Computed values

compound	symmetry	system	functional	remark	result
Zr3Si3N8	R-3m	-	PBEsol	-	hole effective mass mh* harmonically averaged over directions 0.631 m₀
AlGaCl₆	C2	-	LDA	-	hole effective mass mh* harmonically averaged over directions 1.607 m₀
HfZrGeSiO₈	I4̄	-	r2SCAN+rVV10	doubtful	hole effective mass mh* harmonically averaged over directions 1.496 m₀
Al₂Ga₂MgZnO₈	Imm2	-	r2SCAN	doubtful	hole effective mass mh* harmonically averaged over directions 2.208 m₀
YScInN₃	I4mm	-	PBE	-	hole effective mass mh* harmonically averaged over directions 0.376 m₀; Voigt–Reuss–Hill shear modulus 99.66 GPa; VRH-averaged elastic modulus E 247.8 GPa; elastic stiffness coefficient c11 321.7 GPa; elastic stiffness coefficient c12 60.19 GPa
Zn₆Te₅Se	P4̄m2	-	PBEsol	-	hole effective mass mh* harmonically averaged over directions 0.186 m₀
W2MoS3Se3	Cm	sheet, 1 layer	rev-vdW-DF2	-	hole effective mass mh* harmonically averaged over directions 0.506 m₀
InGa2P2As	Imm2	-	PBE	-	hole effective mass mh* harmonically averaged over directions 0.106 m₀; Voigt–Reuss–Hill shear modulus 39.80 GPa; VRH-averaged elastic modulus E 99.11 GPa
Zn₅SeTe₄	R3m	-	PBEsol	-	hole effective mass mh* harmonically averaged over directions 0.189 m₀
MgCoF4	Cmmm	-	PBE+U	-	hole effective mass mh* harmonically averaged over directions 5.284 m₀; highest spin magnetic moment among all atomic sites 2.817 μB
ZnCdIn2Al2O8	Imm2	-	r2SCAN	doubtful	hole effective mass mh* harmonically averaged over directions 1.671 m₀
ScCu₃In₂O₆	C2/m	-	PBE+U	doubtful	hole effective mass mh* harmonically averaged over directions 2.388 m₀
Sr2HfGeO6	Fm-3m	-	PBE	doubtful	hole effective mass mh* harmonically averaged over directions 1.208 m₀
Ba₃SrAl₂Nb₂O₁₂	I4mm	-	r2SCAN	doubtful	hole effective mass mh* harmonically averaged over directions 1.501 m₀
Ge3Sn2SiN8	R-3m	-	PBE	-	hole effective mass mh* harmonically averaged over directions 0.920 m₀; Voigt–Reuss–Hill shear modulus 125.4 GPa; VRH-averaged elastic modulus E 311.6 GPa; elastic stiffness coefficient c11 416.7 GPa; elastic stiffness coefficient c12 118.1 GPa; elastic stiffness coefficient c13 74.33 GPa
Cd₅ZnSe₃Te₃	Cm	-	r2SCAN	-	hole effective mass mh* harmonically averaged over directions 0.252 m₀